Simulation summary

Q: What does r2SCAN give for ScMnCu$_{4}$In$_{2}$ (P4/mmm)?
A: The quadrupole coupling size (Mn) is 6.80 MHz, the highest NQR line (Mn) is 2.04 MHz, the field gradient Vzz (Cu) is -0.22 ×10²¹ V/m², the field gradient's asymmetry (Cu) is 0.56, the quadrupole coupling size (Cu) is 1.15 MHz and the highest NQR line (Cu) is 0.604 MHz.